Simulation summary

[rev-vdW-DF2] the reaction CF3C(O)CC(CF3)O* → CC(CF3)O* + CF3CO* on Ru(0001): C-C distance in the transition state (breaking bond) = 1.93 Å, magnitude of the transition state's imaginary frequency (rigid slab) = 328 cm-1, net Bader charge on the adsorbate in the transition state = -1.51 e, zero-point correction to the forward barrier = -0.05 eV
[ωB97M-V//PBE0-D3(BJ)] gas-phase reaction Zr(NMe2)3 → Zr(NMe2)2 + NMe2 (remark: not checked against measurements; spin-contaminated; a ground state's spin is unsure): bond dissociation enthalpy at 298 K = 373.7 kJ/mol, Gibbs energy of reaction at 298 K and 1 bar = 322 kJ/mol, Gibbs energy of reaction at 500 K and 1 bar = 285 kJ/mol, Gibbs energy of reaction at 700 K and 1 bar = 249 kJ/mol
[PBE0-D3(BJ)//ωB97X-D3(BJ)] gas-phase dissociative ionization e⁻ + ScH(vinyl)2 → ScH(vinyl)⁺ + C2H3 + 2 e⁻ (remark: not checked against measurements): thermochemical threshold energy at 0 K = 9.50 eV
[LC-ωPBE] threefold-coordinated N with a dangling bond (bonded to three Ga) near the Si3N4/GaN(1-100) interface, 1.0 Å into the GaN from interface 2, total charge 0, reaction: N• + H2 → N-H + H (remark: one path at one site in one model; a doubtful saddle; no saddle lies above both ends; more than one step, with one saddle converged; not checked against measurements): reverse barrier = 1.24 eV
[ωB97X-D3(BJ)] homogeneous gas-phase protolytic reaction between GaF3 and HI producing GaF2I and HF: Ga-I distance (new bond in the first product) = 2.41 Å, Ga-I Mayer bond order (new bond in the first product) = 1.22, Hirshfeld charge on the Ga in the first product = 0.63 e, H-F distance (new bond in the second product) = 0.93 Å, H-F Mayer bond order (new bond in the second product) = 0.97
[r2SCAN+rVV10] β-Si3N4(0001) with 6.0 NH2 and 6.0 NH per nm², etch step (*N)SiF3 + H2O(g) + H2O(g) → *NH + H2O(g) + SiF3(OH)(g) (H2O breaking the last Si-N back bond, with a second H2O as the proton's relay; once the site has reacted with 2 HF; the site also has a dative bond), 1.50 nm² cell (remark: the reference surface relaxed to a lower form): zero-point correction to the co-adsorption energy of both molecules before reaction = 0.20 eV
[r2SCAN+rVV10] a-HfO2 with an OH site density of 6.7 sites/nm², reaction [C6H6N]* + Ru(tmm)(CO)3 → [C6H6N]Ru(tmm)(CO)2* + CO (Ru(tmm)(CO)3 = tricarbonyl(trimethylenemethane)ruthenium) at a full inhibitor layer of aniline (bound by aniline + OH* → C6H6N* + H2O; 4.2 per nm²), less one molecule per cell,, surface cell area 1.19 nm² (remark: not checked against measurements; one patch of a glass that a learned potential made): reaction energy (from the separated reactants to the adsorbed products) = 1.25 eV, reaction energy (from the separated reactants to the separated products) = 1.38 eV
[LAK on r2SCAN geometries] low-density a-InGaZnO4 model with ρ = 4.75 g·cm⁻³, Zn atom (bonded to 4 O at 1.91 to 2.09 Å), defect-free, melt-quenched sample 2 (remark: such values missed their lab check; a learned potential made the glass): quadrupole coupling C_Q of ⁶⁷Zn = 14.3 MHz
[HSE06//r2SCAN+rVV10] initially clean wurtzite ZnO(10-10) surface after adsorption of 6.0 HCl molecules per nm², 1.34 nm² supercell: shift of the vacuum level from the unmodified surface (against the potential deep in the slab) = 1.55 eV
[r2SCAN with semicore states] amorphous In-Ga-Zn-O (In:Ga:Zn = 4:2:3), In atom (bonded to 6 O at 2.08 to 2.24 Å), defect-free, melt-quenched sample 5 (remark: such values missed their lab check, which had only other elements; a learned potential made the glass): quadrupole coupling C_Q of ¹¹⁵In = -243 MHz
[HSE06 hybrid DFT] Al0.67Sc0.33N:P (wurtzite, 8.33% of anion sites substituted), single-domain, fully relaxed Al32Sc16P4N44 supercell, one special quasi-random structure (remark: not checked against measurements): elastic constant C11 = 292 GPa, elastic constant C12 = 143 GPa, elastic constant C13 = 113 GPa, elastic constant C33 = 240 GPa, elastic constant C44 = 90 GPa
[ωB97M-V//ωB97X-D3(BJ)] gas-phase DEA channel Sr(allyl) + e⁻ → allyl⁻ + Sr (remark: not checked against measurements): thermochemical threshold energy at 0 K = 0.96 eV
[ωB97M-V/SMD//B3LYP-D4] aqueous cleavage of the Hf-N bond of Hf(NH2)3-NHHf(NH2)3 (a cluster model of a nitrogen-rich nitride of Hf) by OH⁻, 3 additional explicit water molecules, 1 M etchant, hydrolysis (remark: this method missed its lab check; the metal has fewer neighbors than in many solids, so may react far more easily than its film; the metal may hold too few waters; ωB97M-V's barriers on metals are below measured ones; forms with a further bridge, which can be much lower, were left out): Gibbs energy barrier at 25 °C (largest rise from the reactants or any minimum reached first) = 54.3 kJ/mol, log10 of the Eyring rate per bond in s⁻¹ (25 °C, 1 mol/L of etchant) = 3.3
[DFT (PBEsol)] Al diffusion in fcc Cu (bulk) (remark: the same calculation in r2SCAN missed its lab check): migration barrier of the pair of substitutional Al and a vacancy on Cu sites = 0.78 eV
[ωB97M-V/SMD//B3LYP-D4] TS2 for Hf–O cleavage in Hf(OH)3-OHf(OH)3 (HfO2 cluster model) by F⁻ in water, 1 further explicit water, etchant at 1 mol/L, a path on which the metal first binds the new group; at this point: H transfer: Hf-O Wiberg bond order (bond to the leaving group) = 0.67, intrinsic atomic orbital charge on the central Hf = 1.80 e, intrinsic atomic orbital charge on the leaving O = -0.88 e
[HSE06-D3(BJ)//r2SCAN+rVV10] F/SiO2(0001) (α-quartz, F coverage 9.7 nm⁻²), etch step (*O)2SiF2 + HCl(g) → (*O)SiClF2 + *OH (HCl breaking the Si-O back bond), cell area 1.44 nm² (remark: not checked against measurements): adsorption energy before reaction (negative if bound) = -0.20 eV, reaction energy (from the separated reactants to the product) = 0.60 eV, reaction energy (from the separated reactants to the product, at the best site found) = 0.18 eV
[DFT (PBEsol)] perovskite SrTiO3 with 1 Zn for Sr in 4 formula units, stress-free, space group Pm, pseudocubic axes a ≤ b ≤ c (remark: not checked against measurements; the cell is polar, so this may be a frozen ferroelectric's response; omits the quantum motion that keeps real SrTiO3 non-polar; includes local shifts around the defects): ionic polarization from formal charges = 43.3 μC/cm²
[ωB97X-D3(BJ)] gaseous CO2, name: carbon dioxide: C-O distance (center to ligand) = 1.159 Å, O-C-O angle = 180 degrees
[r2SCAN meta-GGA] Cl at the Σ9 (114)[1-10] symmetric tilt grain boundary in fcc Rh, substituting for Rh 1.4 Å from the boundary plane, one solute atom per 1.23 nm² (remark: this method missed its lab check): segregation energy from a substitutional site in bulk Rh (negative if bound) = -0.80 eV
[DFT-LDA] polar orthorhombic (Pca21) Hf0.5Zr0.5O2 with Mg on 3.12% of the cation sites and compensating vacancies on 1.56% of the O sites, (111) layer under equibiaxial strain of -2%, one Zr16Hf15MgO63 special quasi-random cell, domain-wall-free polarization reversal through the tetragonal phase (remark: not checked against measurements; the tetragonal structure is distorted): switching barrier = 37.6 meV per formula unit, energy of the reversed state relative to the start, with the dopants left in place = 13.2 meV per formula unit, spontaneous polarization (half the charge switched along c) = 54.8 μC/cm²
[RPBE//rev-vdW-DF2] the reaction Ta((CH3)3CN)(N(CH3)2)N* → Ta((CH3)3CN)(N(CH3)2)* + N* on N-terminated ε-TaN(10-11): activation barrier from the adsorbed reactant = 0.97 eV
[B3LYP-D4/C-PCM] intermediate in the aqueous oxidation of the Si-Ge bond of SiH2(GeH3)-GeH3 (a cluster model of SiGe) by H2O2, 3 further explicit waters, etchant at 1 mol/L, multistep oxidation; at this point: adduct: Si-Ge distance (bond to the leaving group) = 2.406 Å, Si-O distance (new bond) = 2.078 Å, angle between the new bond and the bond to the leaving group = 83 degrees
[r2SCAN meta-GGA] amorphous Ga-Zn mixed oxide with a molar Ga-to-Zn ratio of 1:5, O atom (neighbours Ga at 1.81 Å (which has 3 O), Zn at 1.94 Å (4 O), Zn at 2.02 Å (4 O); 2.66 Å from the defect) at an O vacancy (charge +1; the missing O was bonded to 2 Ga and 1 Zn; nearest metals Ga at 1.4 Å, Ga at 1.7 Å, Zn at 2.6 Å, Zn at 3.1 Å and Zn at 3.2 Å) (remark: not checked against measurements; a learned potential made the glass; the structure isn't a minimum in HSE06; this form is never the stable one in HSE06): isotropic ¹⁷O hyperfine coupling = -38.4 MHz, principal ¹⁷O hyperfine value (smallest in size) = -18.9 MHz, principal ¹⁷O hyperfine value (middle in size) = -19.2 MHz, principal ¹⁷O hyperfine value (largest in size) = -77.0 MHz
[r2SCAN+rVV10//rev-vdW-DF2] *Mo(NH2)Cl4 + *H → *Mo(NH2)Cl3 + *HCl over Mo/N-terminated β-phase Mo2N(001) (remark: the same calculation in rev-vdW-DF2 missed its lab check; may include the slab's own magnetism; only an estimate, as no saddle converged): activation barrier from the separately adsorbed reactants = 1.99 eV
[r2SCAN-D4//ωB97X-D3(BJ)] gas-phase dissociative ionization e⁻ + GaH2Et → GaH2⁺ + C2H5 + 2 e⁻ (remark: not checked against measurements): thermochemical threshold energy at 0 K = 9.90 eV
[rev-vdW-DF2] a bilayer of MoSSe (Se-Mo-S from the bottom) on MoSe2 in AbA BaB stacking, sites lettered from the bottom, anions in capitals, strained to a common lattice (remark: not checked against measurements; sensitive to the choice of valence shells): interlayer spacing between the facing atomic planes = 3.177 Å
[r2SCAN molecular dynamics] clean Pt(111), one impact of a neutral 6.8 eV Xe atom, 30° off-normal incidence, aimed along a line 1.24 Å from one top-layer Pt atom and 1.32 Å from another, substrate temperature 0 K (remark: one trajectory, not a mean): kinetic energy of the atoms that stay (at the run's end, after 403 fs) = 1.37 eV, gain in potential energy (at the run's end, after 403 fs) = 1.42 eV, energy carried off by the damping that stands for the surrounding solid (at the run's end, after 403 fs) = 0.65 eV
[rev-vdW-DF2] cyclo[C(CCH)CHCHCHCH]* → cyclo[C(C)CHCHCHCH]* + CH* on the Mo(110) surface (remark: not checked against measurements): reaction energy (each species adsorbed separately) = -0.03 eV
[harmonic transition-state theory on optB88-vdW//rev-vdW-DF2] dissociation of adsorbed CH2CC to adsorbed CHCC and H on Sc/Si-terminated ScSi(010) (unit cell with c < a < b) (remark: the same calculation in rev-vdW-DF2 missed its lab check on barriers): log10 of the forward rate constant in s⁻¹ (200 °C) = 1.6, log10 of the forward rate constant in s⁻¹ (300 °C) = 3.7, log10 of the forward rate constant in s⁻¹ (400 °C) = 5.2
[rev-vdW-DF2] reaction Al(C2H5)(acac)* → Al(C2H5)* + acac* on Al-terminated θ-CuAl2(001), acac: acetylacetonate (remark: DFT didn't follow the whole path): Al-O distance in the transition state (breaking bond) = 1.88 Å, magnitude of the transition state's imaginary frequency (rigid slab) = 57 cm-1, net Bader charge on the adsorbate in the transition state = -2.20 e, zero-point correction to the forward barrier = -0.02 eV
[PBEsol on HSE06 geometries] 4H-CSi [P6_3mc, No. 186], V(Si), 4H polytype, charge -1, spin 3/2, on the hexagonal site of Si, about C3v symmetry, nucleus: Si with 4 C at 1.83 to 1.91 Å, 1.83 Å from the atom with the most spin, mean of 9 alike: net spin on the atom (in its Voronoi cell) = 0.014 electrons
[r2SCAN+rVV10//rev-vdW-DF2] reaction Ti(NH2)CpCl3* → TiCpCl3* + NH2* on N/Ti-terminated TiN(100) (remark: the same calculation in rev-vdW-DF2 missed its lab check): activation barrier from the adsorbed reactant = 1.40 eV